DFT results

PbCuSr (space group P63/mmc, no. 194), element: Cu by DFT (r2SCAN) -> mean screening shift of Cu 2p3/2 0.25 eV